Calculated properties

At the vdW-DF2 level, WF6 adsorbed on bare TiN(100) (coverage 0.86 per nm², intact) shows a shortest bond from adsorbate W to surface N of 2.09 Å.